Simulation summary

With ωB97M-V//r²SCAN+rVV10, we obtain for the etch step (*Ge)2SiF2 + HF(g) → (*Ge)SiF3 + *GeH (HF breaking the Si-Ge back bond; once the site has reacted with 1 F2; Ge in place of two of the site's Si neighbours) on (2×1)-reconstructed Si(100) carrying one F on every dimer atom (periodic surface cell, 1.18 nm² in area) (remark: not checked against measurements) an adsorption energy before reaction (negative if bound) of -0.35 eV and a reaction energy (from the separated reactants to the product) of -1.14 eV.

Calculations on the reaction Ge2H6(g) → GeH3* + GeH3* (dissociative adsorption) at the two atoms of one dimer (bare Ge and bare Ge) on otherwise H-covered Si(001)-2×1 (2.36 nm² cell) with RPBE//r²SCAN+rVV10 (remark: not checked against measurements) yield an adsorption energy before reaction (negative if bound) of 0.13 eV and a reaction energy (from the separated reactants to the product) of -1.32 eV.

Calculations on the ligand transfer F* + In(CH3)3 → CH3* + InF(CH3)2, which hands CH3 to a top Si atom (originally bonded to 3 O and 1 F) on F-covered α-cristobalite SiO2(101), 4.9 F per nm² (periodic surface cell, 1.63 nm² in area) with rev-vdW-DF2//r²SCAN+rVV10 (remark: not checked against measurements) yield an adsorption energy before reaction (negative if bound) of -0.36 eV, a reaction energy (from the separated reactants to the separated products) of -0.05 eV, a reaction energy (from the separated reactants to the adsorbed products, before desorption) of -0.65 eV and a desorption energy of the gaseous product of 0.60 eV.

Calculations on the reaction HfCl4 → HfCl3* + Cl* (dissociative adsorption) on clean Ge(100)-p(2×2) with buckled dimers (slab model with a 1.28 nm² lateral cell) with r²SCAN+rVV10 (remark: not checked against measurements) yield an adsorption energy before reaction (negative if bound) of -1.11 eV, a reaction energy (from the separated reactants to the product) of -0.94 eV and a reaction energy (from the separated reactants to the product, at the best site found) of -1.00 eV.